Simulation summary

Formula & System & Theory & Remark & 2D elastic constant C11 of one layer [N/m] & 2D elastic constant C12 of one layer [N/m] \\
\hline
bilayer of WSiGeN4 (N-Ge-N-W-N-Si-N from the bottom) on WSiGeN4 (N-Si-N-W-N-Ge-N from the bottom) sliding from AbBcBbA BcCaCcB to AbBcBbA CaAbAaC stacking & bottom-up stacking notation, uppercase anions & DFT (LDA) & not checked against measurements & 531.0 & 160.5 \\